Computed values

SevenNet-0 (machine-learned potential) run on Al2SSe2 (space group I4_1md) finished: VRH shear modulus G = 11.69 GPa, Hill Young's modulus EH = 30.36 GPa, elastic stiffness coefficient c11 = 58.97 GPa, elastic stiffness coefficient c12 = 13.47 GPa, elastic stiffness coefficient c13 = 10.37 GPa, elastic stiffness coefficient c33 = 42.71 GPa
EAM (force field) run on intermetallic FeCo4Pt6Cu (space group Pmm2) finished: VRH shear modulus G = 62.41 GPa, Hill Young's modulus EH = 171.4 GPa, νH = 0.373, longitudinal sound velocity vl (polycrystalline) = 4.331 km s⁻¹, polycrystalline transverse sound velocity = 1.949 km s⁻¹, θD from the mean sound velocity = 279.4 K
PET-OMat-S (machine-learned potential) run on Co6BGa2 (space group P-62m) finished: VRH shear modulus G = 62.66 GPa, Hill Young's modulus EH = 167.7 GPa, elastic stiffness coefficient c11 = 243.6 GPa, elastic stiffness coefficient c12 = 173.1 GPa, elastic stiffness coefficient c13 = 127.6 GPa, elastic stiffness coefficient c33 = 225.7 GPa
r²SCAN run on MnSn2 (manganese distannide) (space group P4/mmm) (remark: not the ground state; doubtful) finished: VRH shear modulus G = 15.86 GPa, Hill Young's modulus EH = 43.08 GPa, elastic stiffness coefficient c11 = 74.91 GPa, elastic stiffness coefficient c12 = 30.82 GPa, elastic stiffness coefficient c13 = 40.94 GPa, elastic stiffness coefficient c33 = 85.49 GPa
Stillinger-Weber (force field) run on Cd2Zn2Se3Te (space group P3m1) finished: VRH shear modulus G = 27.54 GPa, Hill Young's modulus EH = 71.64 GPa, elastic stiffness coefficient c11 = 103.8 GPa, elastic stiffness coefficient c12 = 45.03 GPa, elastic stiffness coefficient c13 = 36.74 GPa, elastic stiffness coefficient c33 = 96.44 GPa
MACE-MPA-0 (machine-learned potential) run on intermetallic TaMoPt4 (space group Pmmm) finished: VRH shear modulus G = 114.7 GPa, Hill Young's modulus EH = 300.6 GPa, νH = 0.311, longitudinal sound velocity vl (polycrystalline) = 4.752 km s⁻¹, polycrystalline transverse sound velocity = 2.490 km s⁻¹, θD from the mean sound velocity = 330.3 K
DFT-LDA run on AgAlTe2 (silver aluminum ditelluride) (space group I-42d) finished: VRH shear modulus G = 18.37 GPa, Hill Young's modulus EH = 49.85 GPa, elastic stiffness coefficient c11 = 75.08 GPa, elastic stiffness coefficient c12 = 50.67 GPa, elastic stiffness coefficient c13 = 50.44 GPa
SevenNet-l3i5 (machine-learned potential) run on intermetallic Au2SnBi (space group P3m1) finished: VRH shear modulus G = 10.17 GPa, Hill Young's modulus EH = 29.12 GPa, elastic stiffness coefficient c11 = 85.25 GPa, elastic stiffness coefficient c12 = 65.77 GPa, elastic stiffness coefficient c13 = 64.96 GPa, elastic stiffness coefficient c33 = 79.85 GPa
PET-OMat-S (machine-learned potential) run on intermetallic Ti5Zn2 (space group C2/m) finished: VRH shear modulus G = 49.00 GPa, Hill Young's modulus EH = 127.0 GPa, νH = 0.296, longitudinal sound velocity vl (polycrystalline) = 5.592 km s⁻¹, polycrystalline transverse sound velocity = 3.013 km s⁻¹, θD from the mean sound velocity = 395.2 K
PET-MAD-S 1.6 (machine-learned potential) run on In2B3P4Sb (space group Cm) finished: VRH shear modulus G = 57.48 GPa, Hill Young's modulus EH = 144.2 GPa, νH = 0.255, longitudinal sound velocity vl (polycrystalline) = 6.032 km s⁻¹, polycrystalline transverse sound velocity = 3.461 km s⁻¹, θD from the mean sound velocity = 440.3 K
r²SCAN run on cesium mercury gallium telluride CsHg2GaTe4 (space group I222), lattice parameters set to CsHg2InTe4 values finished: VRH shear modulus G = 6.18 GPa, Hill Young's modulus EH = 15.15 GPa, νH = 0.225, longitudinal sound velocity vl (polycrystalline) = 1.778 km s⁻¹, polycrystalline transverse sound velocity = 1.059 km s⁻¹
GGA-PBEsol run on potassium yttrium cobalt chloride KYCoCl6 (space group P312) finished: VRH shear modulus G = 7.31 GPa, Hill Young's modulus EH = 19.31 GPa, elastic stiffness coefficient c11 = 37.71 GPa, elastic stiffness coefficient c12 = 17.79 GPa, elastic stiffness coefficient c13 = 13.07 GPa, elastic stiffness coefficient c33 = 16.89 GPa
PET-MAD-S 1.6 (machine-learned potential) run on Ga2AlB2Sb5 (space group R3m) finished: VRH shear modulus G = 39.43 GPa, Hill Young's modulus EH = 97.95 GPa, elastic stiffness coefficient c11 = 115.0 GPa, elastic stiffness coefficient c12 = 33.25 GPa, elastic stiffness coefficient c13 = 32.69 GPa, elastic stiffness coefficient c33 = 145.8 GPa
MACE-MPA-0 (machine-learned potential) run on intermetallic Fe5Cd (space group Cmmm) finished: VRH shear modulus G = 55.01 GPa, Hill Young's modulus EH = 146.7 GPa, νH = 0.334, longitudinal sound velocity vl (polycrystalline) = 5.194 km s⁻¹, polycrystalline transverse sound velocity = 2.594 km s⁻¹, θD from the mean sound velocity = 366.1 K
MACE-MPA-0 (machine-learned potential) run on intermetallic Sc5Ni (space group P6_3/mmc) finished: VRH shear modulus G = 13.57 GPa, Hill Young's modulus EH = 37.16 GPa, elastic stiffness coefficient c11 = 73.13 GPa, elastic stiffness coefficient c12 = 32.98 GPa, elastic stiffness coefficient c13 = 29.45 GPa, elastic stiffness coefficient c33 = 97.70 GPa
PET-OMAD-S+D3(BJ) (machine-learned potential) run on Ag2CdGeSSe3 (space group Cm) finished: VRH shear modulus G = 13.16 GPa, Hill Young's modulus EH = 36.68 GPa, νH = 0.393, longitudinal sound velocity vl (polycrystalline) = 3.586 km s⁻¹, polycrystalline transverse sound velocity = 1.504 km s⁻¹, θD from the mean sound velocity = 175.8 K
EAM (force field) run on Pt7Ag (space group Fm-3m) finished: VRH shear modulus G = 64.62 GPa, Hill Young's modulus EH = 179.7 GPa, elastic stiffness coefficient c11 = 334.5 GPa, elastic stiffness coefficient c12 = 242.8 GPa, elastic stiffness coefficient c44 = 81.31 GPa, νH = 0.390
EAM (force field) run on intermetallic Ni5Au3 (space group Cmmm) finished: VRH shear modulus G = 35.25 GPa, Hill Young's modulus EH = 97.11 GPa, νH = 0.377, longitudinal sound velocity vl (polycrystalline) = 3.599 km s⁻¹, polycrystalline transverse sound velocity = 1.597 km s⁻¹, θD from the mean sound velocity = 226.6 K
GGA-PBEsol run on intermetallic Ni2PdCuIn8 (space group P422) (remark: doubtful) finished: VRH shear modulus G = 24.74 GPa, Hill Young's modulus EH = 67.98 GPa, elastic stiffness coefficient c44 = 23.98 GPa, νH = 0.374
SevenNet-0 (machine-learned potential) run on Sc2InSbO6 (space group R3) finished: VRH shear modulus G = 45.48 GPa, Hill Young's modulus EH = 120.7 GPa, elastic stiffness coefficient c11 = 200.6 GPa, elastic stiffness coefficient c12 = 117.9 GPa, elastic stiffness coefficient c13 = 74.70 GPa, elastic stiffness coefficient c33 = 145.2 GPa
PET-MAD-S 1.6 (machine-learned potential) run on intermetallic TaIr3Al2 (space group P4/mmm) finished: VRH shear modulus G = 124.0 GPa, Hill Young's modulus EH = 313.5 GPa, elastic stiffness coefficient c11 = 411.4 GPa, elastic stiffness coefficient c12 = 107.4 GPa, elastic stiffness coefficient c13 = 150.8 GPa, elastic stiffness coefficient c33 = 349.9 GPa
MACE-MPA-0 (machine-learned potential) run on Ti2CrAg (space group P4/mmm), on the lattice of Zr2CrAg (remark: doubtful: it relaxed to a cell whose proportions differ from the given one's by over 8%) finished: VRH shear modulus G = 20.96 GPa, Hill Young's modulus EH = 53.06 GPa, elastic stiffness coefficient c11 = 91.43 GPa, elastic stiffness coefficient c12 = 5.62 GPa, elastic stiffness coefficient c13 = 25.72 GPa, elastic stiffness coefficient c33 = 48.75 GPa
SevenNet-0 (machine-learned potential) run on intermetallic Mg4RhCd2Ag (space group R-3m) finished: VRH shear modulus G = 8.04 GPa, Hill Young's modulus EH = 23.13 GPa, elastic stiffness coefficient c11 = 88.27 GPa, elastic stiffness coefficient c12 = 53.45 GPa, elastic stiffness coefficient c13 = 46.50 GPa, elastic stiffness coefficient c33 = 91.49 GPa
PET-OMAD-S+D3(BJ) (machine-learned potential) run on beryllium cadmium selenide Be2CdSe3 (space group Cc) finished: VRH shear modulus G = 33.93 GPa, Hill Young's modulus EH = 87.61 GPa, νH = 0.291, longitudinal sound velocity vl (polycrystalline) = 4.681 km s⁻¹, polycrystalline transverse sound velocity = 2.541 km s⁻¹, θD from the mean sound velocity = 314.4 K
SevenNet-l3i5 (machine-learned potential) run on lanthanum yttrium lutetium oxide La2Y3LuO9 (space group P3m1) finished: VRH shear modulus G = 25.52 GPa, Hill Young's modulus EH = 71.84 GPa, elastic stiffness coefficient c11 = 210.4 GPa, elastic stiffness coefficient c12 = 140.3 GPa, elastic stiffness coefficient c13 = 88.64 GPa, elastic stiffness coefficient c33 = 150.7 GPa
MACE-MPA-0 (machine-learned potential) run on tantalum tungsten boride Ta3WB3 (space group R3m) finished: VRH shear modulus G = 70.13 GPa, Hill Young's modulus EH = 192.2 GPa, elastic stiffness coefficient c11 = 450.3 GPa, elastic stiffness coefficient c12 = 191.2 GPa, elastic stiffness coefficient c13 = 194.7 GPa, elastic stiffness coefficient c33 = 260.0 GPa
PET-OMat-S (machine-learned potential) run on intermetallic Mg2GdPt9 (space group R-3m) finished: VRH shear modulus G = 25.91 GPa, Hill Young's modulus EH = 73.85 GPa, elastic stiffness coefficient c11 = 252.7 GPa, elastic stiffness coefficient c12 = 128.3 GPa, elastic stiffness coefficient c13 = 107.2 GPa, elastic stiffness coefficient c33 = 289.5 GPa
PET-OMAD-S (machine-learned potential) run on intermetallic Ag7Sn (space group Fmmm) finished: VRH shear modulus G = 28.71 GPa, Hill Young's modulus EH = 78.65 GPa, νH = 0.370, longitudinal sound velocity vl (polycrystalline) = 3.646 km s⁻¹, polycrystalline transverse sound velocity = 1.657 km s⁻¹, θD from the mean sound velocity = 214.8 K
SevenNet-l3i5 (machine-learned potential) run on Ir5Au (space group Cmmm) finished: VRH shear modulus G = 72.01 GPa, Hill Young's modulus EH = 197.7 GPa, νH = 0.373, longitudinal sound velocity vl (polycrystalline) = 4.093 km s⁻¹, polycrystalline transverse sound velocity = 1.843 km s⁻¹, θD from the mean sound velocity = 250.3 K
PET-OMat-S (machine-learned potential) run on intermetallic SrCaMgAl7 (space group P-4m2) finished: VRH shear modulus G = 23.84 GPa, Hill Young's modulus EH = 61.79 GPa, elastic stiffness coefficient c11 = 80.85 GPa, elastic stiffness coefficient c12 = 31.06 GPa, elastic stiffness coefficient c13 = 31.35 GPa, elastic stiffness coefficient c33 = 108.6 GPa
GGA-PBEsol run on Sc2InSe4Cl (space group C2/m) finished: VRH shear modulus G = 33.16 GPa, Hill Young's modulus EH = 86.08 GPa, νH = 0.298, longitudinal sound velocity vl (polycrystalline) = 4.616 km s⁻¹, polycrystalline transverse sound velocity = 2.477 km s⁻¹
SevenNet-0 (machine-learned potential) run on silver gold aluminum oxide AgAu3Al4O8 (space group R-3m) finished: VRH shear modulus G = 57.51 GPa, Hill Young's modulus EH = 154.8 GPa, elastic stiffness coefficient c11 = 254.5 GPa, elastic stiffness coefficient c12 = 88.14 GPa, elastic stiffness coefficient c13 = 108.5 GPa, elastic stiffness coefficient c33 = 445.4 GPa